At the HSE level, substitutional defect F_O in an unsupported SnO sheet one monolayer thick (remark: not checked against measurements) shows a formation energy when neutral (from F2 gas and O2 gas) of 0.29 eV.
According to rev-vdW-DF2, h-BN (monolayer, free-standing), defect: Al_N (remark: the same atoms are lower as another defect; depends on the cell's size; not checked against measurements) has a formation energy when neutral (from fcc Al and N2 gas) of 8.70 eV.
According to r2SCAN+rVV10, substitutional defect Sb_S in an unsupported 1T-HfS2 sheet one monolayer thick (remark: not checked against measurements) has an E_f^0 referenced to solid antimony and α-sulfur of 3.58 eV.
At the HSE level, nitrogen substituting for selenium in a free-standing black-phosphorus-like puckered GeSe monolayer (remark: not checked against measurements) shows a defect formation energy in the neutral charge state, with chemical potentials set by N2 gas and solid Se of 2.17 eV.
According to HSE, a same-plane nearest-neighbor selenium vacancy pair in an isolated 2H-WSe2 monolayer (remark: not checked against measurements) has a formation energy for q = 0 with μ_Se = E(bulk Se) of 5.79 eV, a formation energy of the neutral defect under W-rich conditions of 3.85 eV and a formation energy of the neutral defect under Se-rich conditions of 5.79 eV.
According to rev-vdW-DF2, vanadium on W's site beside C on S's site in free-standing monolayer 2H-WS2 (remark: not checked against measurements) has a formation energy when neutral (from bcc V, graphite, bcc W and α-S) of 3.64 eV.
At the rev-vdW-DF2 level, free-standing pentagonal PdSe2 ML with Ru on one Pd site (remark: not checked against measurements) shows a formation energy when neutral (from hcp Ru and fcc Pd) of 2.03 eV.
According to rev-vdW-DF2, a same-plane nearest-neighbor tellurium vacancy pair in an isolated 2H-MoTe2 monolayer (remark: not checked against measurements) has a formation energy for q = 0 with μ_Te = E(bulk Te) of 4.64 eV, a formation energy of the neutral defect under Mo-rich conditions of 4.11 eV and a formation energy of the neutral defect under Te-rich conditions of 4.64 eV.
According to r2SCAN+rVV10, oxygen interstitial embedded in the layer of an unsupported 2H-MoSe2 monolayer (remark: not checked against measurements) has an E_f(q = 0), O2 gas reference of 0.06 eV.
According to rev-vdW-DF2, Sn on Se's site in free-standing monolayer 1T-PtSe2 (remark: a lower bound, as the guest's own compounds aren't counted; not checked against measurements) has a neutral defect formation energy under Pt-rich conditions, with μ_Sn referenced to α-Sn of 0.81 eV and a neutral defect formation energy under Se-rich conditions, with μ_Sn referenced to α-Sn of 1.25 eV.
At the HSE level, substitutional defect Al_S in an unsupported 1T-SnS2 sheet one monolayer thick (remark: the same atoms are lower as another defect; a lower bound, as the guest's own compounds aren't counted; not checked against measurements) shows a defect formation energy in the neutral charge state, Sn-rich limit, bulk fcc Al as the Al reservoir of 2.51 eV and a defect formation energy in the neutral charge state, S-rich limit, bulk fcc Al as the Al reservoir of 3.19 eV.
According to r2SCAN+rVV10, an adatom of Y on free-standing monolayer InSe (remark: the same atoms are lower as another defect; not checked against measurements) has a neutral defect formation energy (hcp yttrium reference) of 0.78 eV.
According to rev-vdW-DF2, substitutional defect Ta_Zr in an unsupported 1T-ZrSe2 sheet one monolayer thick (remark: a lower bound, as the guest's own compounds aren't counted; not checked against measurements) has a formation energy of the neutral defect, Zr-rich, relative to body-centred cubic Ta of 2.04 eV and a formation energy of the neutral defect, Se-rich, relative to body-centred cubic Ta of -1.86 eV.
According to r2SCAN+rVV10, CH3 on S's site in free-standing monolayer 2H-MoS2 (remark: the same atoms are lower as another defect; a lower bound, as the guest's own compounds aren't counted; not checked against measurements) has an E_form (neutral), Mo-rich, C from graphite and H from H2(g) of 1.58 eV and an E_form (neutral), S-rich, C from graphite and H from H2(g) of 2.97 eV.
According to rev-vdW-DF2, OH on Se's site in free-standing monolayer GaSe (remark: not checked against measurements) has a formation energy when neutral (from O2 gas, H2 gas and solid Se) of -0.54 eV.
According to rev-vdW-DF2, a freestanding β-phase ZrNCl monolayer with one N atom replaced by O (remark: depends on the cell's size; not checked against measurements) has a formation energy when neutral (from O2 gas and N2 gas) of -2.42 eV.
According to r2SCAN+rVV10, S on Pt's site in free-standing monolayer 1T-PtS2 (remark: not checked against measurements) has a formation energy when neutral (from α-S and fcc Pt) of 2.74 eV, a formation energy of the neutral defect under Pt-rich conditions of 3.29 eV and a formation energy of the neutral defect under S-rich conditions of 1.64 eV.
According to HSE, a vacancy of S in free-standing monolayer MoSSe (Janus 2H) (remark: not checked against measurements) has an E_f^0 referenced to α-sulfur of 3.15 eV.
At the rev-vdW-DF2 level, a vacancy on an inner site of S in free-standing monolayer TiS3 (remark: depends on the cell's size; the same atoms are lower as another defect; not checked against measurements) shows an E_f^0 referenced to α-sulfur of 2.44 eV, a formation energy of the neutral defect under Ti-rich conditions of 1.06 eV and a formation energy of the neutral defect under S-rich conditions of 2.44 eV.
According to rev-vdW-DF2, Al adatom on free-standing monolayer phosphorene (remark: not checked against measurements) has a defect formation energy in the neutral charge state, with the Al chemical potential set by fcc Al of 1.35 eV.
According to HSE, free-standing pentagonal PdS2 ML with P on one S site (remark: a hybrid suits the metal reservoir poorly; a lower bound, as the guest's own compounds aren't counted; not checked against measurements) has a formation energy in the neutral charge state in the S-rich limit, with P referenced to black P of 0.57 eV and a formation energy in the neutral charge state in the Pd-rich limit, with P referenced to black P of -0.07 eV.